Calculated properties

formula; system; theory; remark; E_mix (reference: HfS₂ and HfSe₂ sheets of the same type) [meV/atom]
Hf2 S3 Se1; atomically thin sheet; DFT (PBE); -; 0.249
Hf2Se3S; sheet; DFT (PBEsol); doubtful: the cell and its end members may not have kept one structure; 1.286